According to r2SCAN+rVV10, Ca adatom on a free-standing 1H-WSe2 monolayer with two neighbouring V_Se2 column vacancies, top and bottom Se missing in each (adsorbed state, 77-atom supercell of the sheet) has a HOMO level, with the atom-side vacuum level as zero of -4.68 eV and an E_LUMO − E_vac (atom side) of -3.90 eV.